Computed values

optB88-vdW//r2SCAN+rVV10 predicts that the reaction MoO2Cl2 → MoO2Cl* + Cl* at a full inhibitor layer of butanethiol (bound by BuSH + F* → C4H9S* + HF; 4.2 per nm²) on amorphous HfO2 surface with 6.7 F atoms per nm² (1.19 nm² cell) (remark: not checked against measurements; from a constrained structure, not a true saddle; one patch of a glass that a learned potential made; the slab has a lower form) has a transition-state energy (relative to the separated reactants) of 0.34 eV, an activation barrier (from the adsorbed state) of 1.33 eV and a shift of the transition-state energy by the inhibitor (inhibited less uninhibited surface, each at its best site) of 1.11 eV.

optB88-vdW//r2SCAN+rVV10 gives the reaction SiH2(NEt2)2 → SiH2(NEt2)* + NEt2* (SiH2(NEt2)2 = bis(diethylamino)silane) at a full inhibitor layer of aniline (bound by aniline → C6H6N* + ½ H2; 2.7 per nm²) on bare W(110) surface (1.48 nm² cell) (remark: not checked against measurements; the inhibitors move aside, over an unknown barrier) a transition-state energy (relative to the separated reactants) of 1.85 eV, an activation barrier (from the adsorbed state) of 2.88 eV, a shift of the transition-state energy by the inhibitor (inhibited less uninhibited surface, each at its best site) of 4.87 eV and a reaction energy (from the separated reactants to the adsorbed products) of 1.28 eV.

r2SCAN+rVV10 gives the reaction [C2H3O2]* + MoCl5 → Cl* + [C2H3O2]MoCl4 at a full inhibitor layer of acetic acid (bound by AcOH + OH* → C2H3O2* + H2O; 3.4 per nm²), less one molecule per cell, on model native oxide of W: a-WO3, 4.1 OH nm⁻² (1.46 nm² cell) (remark: not checked against measurements; from a constrained structure, not a true saddle; one patch of a glass that a learned potential made) a transition-state energy (relative to the separated reactants) of 0.18 eV and an activation barrier (from the adsorbed state) of 1.27 eV.

optB88-vdW//r2SCAN+rVV10 gives the reaction Si-H* + MoOCl4 → Si-MoOCl3* + HCl on Si(100)-(2×1), with one NH2 and one H on each dimer, and every NH2 on the same side of the row (1.18 nm² cell) (remark: r2SCAN+rVV10 missed its lab check on barriers) a transition-state energy (relative to the separated reactants) of -0.42 eV.

rev-vdW-DF2//r2SCAN+rVV10 gives the reaction [C4H12NSi]* + RuCpEt(CO)2 → [C4H12NSi]Ru(C5H5)Et(CO)* + CO (RuCpEt(CO)2 = dicarbonyl(cyclopentadienyl)(ethyl)ruthenium) at a full inhibitor layer of bis(dimethylamino)dimethylsilane (bound by SiMe2(NMe2)2 + H* → SiC4H12N* + C2H7N; 2.1 per nm²) on amorphous SiO2 with 4.1×10¹⁴ OH/cm² (1.45 nm² cell) (remark: not checked against measurements; from a constrained structure, not a true saddle; one patch of a glass that a learned potential made; the slab has a lower form) a transition-state energy (relative to the separated reactants) of 1.84 eV and an activation barrier (from the adsorbed state) of 2.56 eV.

rev-vdW-DF2//r2SCAN+rVV10 predicts that the reaction TiI4 → TiI3* + I* at a full inhibitor layer of butanethiol (bound by BuSH → C4H9S* + ½ H2; 6.1 per nm²) on bare Cu(111) surface (1.48 nm² cell) (remark: not checked against measurements; a surface atom is drawn up, over an unknown barrier; from a constrained structure, not a true saddle; its electronic state is in doubt) has a transition-state energy (relative to the separated reactants) of 2.41 eV, an activation barrier (from the adsorbed state) of 2.97 eV and a shift of the transition-state energy by the inhibitor (inhibited less uninhibited surface, each at its best site) of 4.49 eV.

optB88-vdW//r2SCAN+rVV10 gives the reaction Ru(tmm)(CO)3 → C7H5O3Ru* + H* (by C-H scission; Ru(tmm)(CO)3 = tricarbonyl(trimethylenemethane)ruthenium) at a full inhibitor layer of FC6H4NH2 (bound by FC6H4NH2 → C6H5NF* + ½ H2; 2.5 per nm²), less one molecule per cell, on bare Ru(0001) surface (1.57 nm² cell) (remark: not checked against measurements; the top may be a constrained point on the way into the layer) a transition-state energy (relative to the separated reactants) of -0.09 eV and a shift of the transition-state energy by the inhibitor (inhibited less uninhibited surface, each at its best site) of 2.63 eV.

HSE06-D3(BJ)//r2SCAN+rVV10 predicts that the reaction N-H* + Hf(NMe2)4 → N-Hf(NMe2)3* + HNMe2 (Hf(NMe2)4 = tetrakis(dimethylamido)hafnium) at a full inhibitor layer of (dimethylamino)trimethylsilane (bound by SiMe3(NMe2) + H* → SiC3H9* + C2H7N; 2.5 per nm²), less one molecule per cell, on amorphous Si2N2O with 1.7 NH2, 3.4 OH and 3.4 NH per nm² (1.18 nm² cell) (remark: not checked against measurements; its edge-sharing tetrahedra may be unusually reactive; one patch of a glass that a learned potential made; the slab has a lower form) has a transition-state energy (relative to the separated reactants) of 0.46 eV, an activation barrier (from the adsorbed state) of 1.39 eV, a shift of the transition-state energy by the inhibitor (inhibited less uninhibited surface, each at its best site) of 1.62 eV, a reaction energy (from the separated reactants to the adsorbed products) of -0.16 eV and a reaction energy (from the separated reactants to the separated products) of -0.48 eV.